Simulation summary

crystal & case & theory & remark & contact hyperfine parameter for O-17 [MHz] & smallest-magnitude ¹⁷O A-tensor principal component [MHz] & intermediate-magnitude principal component of the oxygen-17 hyperfine interaction [MHz] & ¹⁷O hyperfine principal value (largest in magnitude) [MHz] \\
\hline
amorphous InGaZnO4 of low density (4.75 g/cm³) & O atom (neighbours Ga at 1.82 Å (which has 4 O), Zn at 1.98 Å (4 O), In at 2.15 Å (3 O); 3.28 Å from the defect) at an O vacancy holding one H (charge 0; as H on metal; the missing O was bonded to 1 Ga and 2 Zn; nearest metals Ga at 1.7 Å, Zn at 2.8 Å, Zn at 2.8 Å, In at 3.0 Å and In at 3.6 Å) & LAK on r2SCAN geometries & not checked against measurements; a learned potential made the glass; this form is never the stable one in HSE06 & -61.7 & -48.0 & -48.3 & -88.7 \\